Simulation summary

the reaction Si2H6* → 2 SiH3* on Mo(321) precovered with 7.2 Cl per nm² (1.11 nm² cell) was studied in rev-vdW-DF2 (remark: not checked against measurements; the layer rearranges into a higher form than its reference, and a lower one may exist; an adsorbed state may be short-lived; it may split as it lands), where its energy change of the surface reaction, each species adsorbed on its own equals -2.73 eV. Within optB88-vdW//rev-vdW-DF2, the elementary step CH₂C* + * → CH₂* + C* on Ir(100) (remark: not checked against measurements) is found to have an energy change of the surface reaction, each species adsorbed on its own of -0.09 eV. Within optB88-vdW//rev-vdW-DF2, the reaction ZrCp2Cl2* + AlI3* → ZrCp2Cl* + AlClI3* on Al-terminated D023-ZrAl3(110) (remark: this method puts whole depositions too far uphill) is found to have an energy change of the surface reaction, each species adsorbed on its own of 0.47 eV. Within r²SCAN+rVV10//rev-vdW-DF2, the reaction Ni(CH3C(CH2)CH3)Cl* → NiCl* + CH3C(CH2)CH3* on Al-terminated Ni2Al3(10-11) (remark: this method puts whole depositions too far uphill) is found to have an energy change of the surface reaction, each species adsorbed on its own of -0.26 eV. Within r²SCAN+rVV10, the reaction GeH3* → GeH2* + H* (decomposition of an adsorbed fragment; the group's H moves to a surface Si atom that is two bonds from its site, and its Ge atom bonds to a surface Si atom that is bonded to its site) at two neighbouring rebonded atoms at a step's foot (Si-GeH3 and Si-H) on rebonded SB step model of otherwise clean Si(001)-(2 × 1) (4.73 nm² cell) (remark: not checked against measurements; a bare dimer is flat rather than buckled in some state; a structure isn't fully relaxed; its electronic state is in doubt; the steps were kept buckled, though a level form with spins is lower in some methods) is found to have an E_rxn to the product, at the best site located of -1.03 eV. The etch step (*N)2(*NH)SiCl + HF(g) + H2O(g) → (*N)2SiClF + *NH2 + H2O(g) (HF breaking the Si-N back bond (to *NH), with H2O as the proton's relay) on (0001) face of beta-Si₃N₄ bearing 6.0 chlorine atoms and 6.0 NH groups per square nanometer (1.50 nm² cell) was studied in rev-vdW-DF2//r²SCAN+rVV10 (remark: not checked against measurements; the path runs on past a lower adduct), where its relative energy of the separated products (separated reactants = 0) equals 1.24 eV, its relative energy of the adsorbed product state (separated reactants = 0) equals 1.04 eV and its energy required to desorb the volatile reaction product equals 0.21 eV. The reaction Si-N + CH3OH → Si-OCH3 + H-N of one molecule with one Si-N bond in amorphous SiBCN containing 8 atomic percent hydrogen (modeled as Si₂₈B₂₄N₅₄C₈H₁₀) (at one 1.78 Å bond picked as typical, with the attacked Si bonded to 4 N, and the leaving N to 3 Si at angles of 111° and 122° to the bond) was studied in PBE0-D3(BJ) on r²SCAN+rVV10 geometries (remark: the same calculation in r2SCAN+rVV10 missed its lab check on reaction energies; the glass is a bond-switching model; this glass's gap and easiest reactions may be those of defects), where its net reaction energy E_rxn (reference: molecule in vacuum and empty glass matrix, negative values favorable) equals 0.39 eV. Within r²SCAN+rVV10//rev-vdW-DF2, the splitting of surface-bound SiCl₃OH into adsorbed SiCl₂OH and one chlorine adatom on the silicon-terminated (110) face of Mo₃Si precovered with 11.8 oxygen atoms per square nanometer (1.35 nm² cell) (remark: not checked against measurements; the surface itself rearranges; it may split as it lands; the layer rearranges into a lower form than its reference; the layer has a lower arrangement that the search missed) is found to have an energy change of the surface reaction, each species adsorbed on its own of -0.01 eV. Within PBE0-D3(BJ) on r²SCAN+rVV10 geometries, the reaction Si-H + CH3OH → Si-OCH3 + H2 of one molecule with one Si-H bond in hydrogenated amorphous silicon, with 10% H (modelled as H12Si108) (mean over 3 typical bonds) (remark: the same calculation in r2SCAN+rVV10 missed its lab check on reaction energies; a learned potential made the glass; some cells of the glass have a lower form) is found to have a ΔE_r (free gas + empty glass → reacted glass + free gaseous byproduct, < 0 if favorable) of 0.01 eV. The reaction O-H* + O-ZnEt* → (O)2Zn* + C2H6 (later ligand exchange; following O-H* + ZnEt2 → O-ZnEt* + C2H6; the grafted Zn is bonded to one O and two OH of the surface) on hydroxylated β-Ga2O3(010), with 5.8 terminal OH and 5.8 bridging OH per nm² (1.37 nm² cell) was studied in RPBE//r²SCAN+rVV10 (remark: not checked against measurements), where its reaction energy with products at infinite separation equals -0.50 eV, its reaction energy with products still adsorbed equals -0.24 eV and its E_des (product) equals -0.25 eV. Within RPBE//rev-vdW-DF2, SiHCl₃* → SiHCl₂* + Cl* on NiSi₂(111), Si-terminated, 1.7 PF₃ nm⁻² precoverage (1.15 nm² cell) (remark: not checked against measurements; an adsorbed state may be short-lived) is found to have an energy change of the surface reaction, each species adsorbed on its own of -0.97 eV. The ligand transfer F* + SiHCl(CH3)2 → Cl* + SiHF(CH3)2, which hands Cl to a top Mg atom (originally bonded to 5 F) on (110) surface of MgF₂ (1.58 nm² cell) was studied in HSE06-D3(BJ)//r²SCAN+rVV10 (remark: not checked against measurements; the ligand ends on another atom), where its ΔE_r from the lowest-energy bound state found to the separated products equals 1.28 eV. Within RPBE//rev-vdW-DF2, the reaction H2O* → OH* + H* on Ru(10-15) precovered with 1.8 (EtCp) per nm² (1.69 nm² cell) (remark: not checked against measurements) is found to have an energy change of the surface reaction, each species adsorbed on its own of -0.82 eV. The reaction Zn-O + NH3 → Zn-NH2 + H-O of one molecule with one Zn-O bond in ZnSnO₃ glass (lowest found in a search over such bonds) was studied in rev-vdW-DF2 on r²SCAN+rVV10 geometries (remark: the same calculation in r2SCAN+rVV10 missed its lab check on reaction energies; a learned potential made the glass; the search is unsure in glasses with a metal; the attacked bond doesn't fully break; includes a lasting rearrangement of the glass), where its net reaction energy E_rxn (reference: molecule in vacuum and empty glass matrix, negative values favorable) equals 0.24 eV. Within RPBE//rev-vdW-DF2, the reaction TaCp2(NH)* → TaCp(NH)* + (Cp)* on N-terminated ε-TaN(10-11) (remark: this method puts whole depositions too far uphill) is found to have an energy change of the surface reaction, each species adsorbed on its own of -0.75 eV. Within RPBE//r²SCAN+rVV10, the reaction W(CO)5* → W(CO)4* + CO* (further dissociation; following W(CO)6 → W(CO)5* + CO*; the grafted W is bonded to four Pt of the surface) on clean Pt(111) (1.07 nm² cell) (remark: not checked against measurements; its electronic state is in doubt) is found to have an E_rxn of -0.06 eV and an E_rxn to the product, at the best site located of -0.39 eV.